| Formula | System | Method | Remark | Stable charge q for EV ≤ EF ≤ EC of Si [e] |
|---|---|---|---|---|
| O vacancy near the interface of SiO2 on Si(001) under 1.5% biaxial tension | interface 1, depth 2.7 Å into a-SiO₂, 2 silicon neighbors | r2SCAN | one site in one model; shallow levels aren't counted | 0.00 |